Calculated properties

With HSE06 on r²SCAN geometries, we obtain for an O atom (bonded to 4 In; 2.98 Å from the defect) at interstitial H (charge +1; as a hydroxyl; nearest metals Ga at 2.5 Å, In at 2.6 Å, In at 2.9 Å, In at 3.0 Å and In at 3.1 Å) in amorphous In-Ga oxide (In:Ga = 3:1) (remark: such values missed their lab check; a learned potential made the glass) a ¹⁷O quadrupolar coupling constant C_Q of -2.23 MHz.

Calculations on an O atom (bonded to 1 In and 3 Zn; 2.13 Å from the defect) at an O vacancy with one H 4.0 Å away (charge -1; as H on metal; the missing O was bonded to 4 Zn; the metals nearest to the vacant site are In at 1.9 Å, Zn at 2.0 Å, Zn at 2.0 Å, Zn at 2.0 Å and In at 3.2 Å) in a-In-Zn-O (cation ratio In:Zn = 1:5) with LAK on r²SCAN geometries (remark: such values missed their lab check; a learned potential made the glass; it may ionize in a larger cell; metals trap two of the electrons, and in HSE06 such forms are almost never as stable as charge +1) yield a ¹⁷O quadrupolar coupling constant C_Q of 1.86 MHz.

With LAK on r²SCAN geometries, we obtain for an O atom (bonded to 1 Ga and 3 Zn; 3.04 Å from the defect) at an O vacancy holding one H (charge +1; as H on metal; the missing O was bonded to 1 In, 1 Ga and 2 Zn; nearest metals Zn at 1.9 Å, Zn at 2.0 Å, Ga at 2.4 Å, In at 2.4 Å and Zn at 2.9 Å) in In-Ga-Zn oxide (amorphous, 1:3:6 metal atomic ratio) (remark: such values missed their lab check; a learned potential made the glass) a ¹⁷O quadrupolar coupling constant C_Q of 3.80 MHz.

With r2SCAN, we obtain for an O atom (neighbours Zn at 1.83 Å (which has 3 O), Zn at 1.95 Å (5 O), Zn at 1.97 Å (4 O); 2.78 Å from the defect) at interstitial H (charge -1; as H on metal; nearest metals In at 1.8 Å, In at 2.7 Å, Zn at 2.8 Å, Zn at 2.9 Å and Zn at 3.5 Å) in In-Ga-Zn oxide (amorphous, 2:1:1 metal atomic ratio) (remark: such values missed their lab check; a learned potential made the glass; usually not the lowest form at this charge) a ¹⁷O quadrupolar coupling constant C_Q of -4.01 MHz and a ηQ of 0.73.